Computed values

TaN [Fm-3m] was studied in PBEsol on rescaled r2SCAN geometries (remark: not checked against measurements), where its bulk ballistic conductance per unit area along [001] at 300 K equals 1.50 ×10¹⁵ S/m².